Calculated properties

Compound	Symmetry	Case	Method	Remark	Result
Mo (molybdenum)	No. 229	N bound to a monovacancy, N adjacent to 5 Mo	r²SCAN	not checked against measurements	interstitial N–vacancy binding energy without zero-point correction (positive = attractive) 1.98 eV; E_b of interstitial N to the vacancy (with ZPE, E_b > 0 for attraction) 1.99 eV
RhAl (rhodium aluminide)	No. 221	N bound to the Rh vacancy, N adjacent to 4 Al and 1 Rh	RPBE on rescaled r2SCAN geometries	not checked against measurements	interstitial N–vacancy binding energy without zero-point correction (positive = attractive) 2.15 eV; E_b(N–vacancy) for interstitial N (positive = bound, incl. r²SCAN ZPE) 2.15 eV
Pd (palladium)	No. 225	N bound to a monovacancy, N adjacent to 5 Pd	PBEsol on rescaled r2SCAN geometries	not checked against measurements; run without spin, though r2SCAN would give the crystal moments	interstitial N–vacancy binding energy without zero-point correction (positive = attractive) 0.39 eV; E_b(N–vacancy) for interstitial N (positive = bound, incl. r²SCAN ZPE) 0.37 eV
TiSi (titanium monosilicide)	No. 62	N bound to the Si vacancy, N adjacent to 5 Ti	r²SCAN	not checked against measurements	interstitial N–vacancy binding energy without zero-point correction (positive = attractive) 2.67 eV; E_b of interstitial N to the vacancy (with ZPE, E_b > 0 for attraction) 2.67 eV
CuAl₂ (copper dialuminide)	No. 140	N bound to the Cu vacancy, N adjacent to 4 Al	r2SCAN+rVV10 on rescaled r2SCAN geometries	not checked against measurements	interstitial N–vacancy binding energy without zero-point correction (positive = attractive) 0.24 eV; E_b(N–vacancy) for interstitial N (positive = bound, incl. r²SCAN ZPE) 0.25 eV
RuAl (ruthenium aluminide)	No. 221	N bound to the Ru vacancy, N adjacent to 2 Al and 3 Ru	PBEsol on rescaled r2SCAN geometries	not checked against measurements	interstitial N–vacancy binding energy without zero-point correction (positive = attractive) 0.30 eV; E_b(N–vacancy) for interstitial N (positive = bound, incl. r²SCAN ZPE) 0.30 eV
Pd2Si	P-62m	N trapped at a vacancy of Si, the lowest of the inequivalent Si sites, N next to 1 Si and 3 Pd, host Si displaced off the lattice sites	RPBE on rescaled r2SCAN geometries	not checked against measurements; the whole cell distorts, so it may depend much on the cell's size	interstitial N–vacancy binding energy without zero-point correction (positive = attractive) 0.44 eV; E_b(N–vacancy) for interstitial N (positive = bound, incl. r²SCAN ZPE) 0.43 eV
V	Im-3m	N trapped at a vacancy, N next to 5 V	RPBE on rescaled r2SCAN geometries	not checked against measurements; run without spin, though r2SCAN would give the crystal moments; a site further from the vacancy may bind it more	interstitial N–vacancy binding energy without zero-point correction (positive = attractive) -0.05 eV; E_b(N–vacancy) for interstitial N (positive = bound, incl. r²SCAN ZPE) -0.04 eV